{"compound": "ordered Ba0.8Ca0.2Te", "space_group": "R-3m, No. 166", "system": "biaxial ε_∥ = +1.5%, (0001) plane", "method": "PET-OMat-S (machine-learned potential)", "volume [Å3/atom]": 42.7}
{"compound": "Hf4CrC2Te", "space_group": "P-6m2, No. 187", "method": "PET-OMat-S (machine-learned potential)", "volume [Å3/atom]": 16.8}